Computed values

| crystal | symmetry | method | remark | spin-summed Fermi surface area [Å⁻²] | mean Fermi velocity v$_{F}$ [×10⁵ m/s] | density of states at the Fermi level [states/(eV atom)] |
|---|---|---|---|---|---|---|
| ReCoB | Pnma | DFT-r2SCAN | not checked against measurements; the lattice has imaginary phonons at 295 K in one or more functionals | 22.6 | 2.43 | 0.617 |